r2SCAN gives the (11-20) ordered CdTe0.8S0.2 surface in R3m an adsorption energy of the undissociated CH4 molecule with the r²SCAN meta-GGA of -0.10 eV.
r2SCAN predicts that the (010) YZr2Sn surface in Cmcm has an adsorption energy of the undissociated CH4 molecule with the r²SCAN meta-GGA of -0.21 eV.
r2SCAN predicts that the (110) AlSb surface has an adsorption energy of the undissociated CH4 molecule with the r²SCAN meta-GGA of -0.08 eV.
r2SCAN gives the (111) MnPd7 surface in Fm-3m an adsorption energy of the undissociated CH4 molecule with the r²SCAN meta-GGA of -0.10 eV.
r2SCAN gives the (100) InCr4S8 surface in F-43m an adsorption energy of the undissociated CH4 molecule with the r²SCAN meta-GGA of -0.07 eV.
r2SCAN gives the (110) chalcopyrite CdGeP2 surface in I-42d an adsorption energy of the undissociated CH4 molecule with the r²SCAN meta-GGA of -0.09 eV.
r2SCAN predicts that the (10-1) surface of Ba2GeTe2Se2 in P21/m has an adsorption energy of the undissociated CH4 molecule with the r²SCAN meta-GGA of -0.15 eV.
r2SCAN predicts that the (011) Dy3Cu4Sn4 surface in Immm has an adsorption energy of the undissociated CH4 molecule with the r²SCAN meta-GGA of -0.31 eV.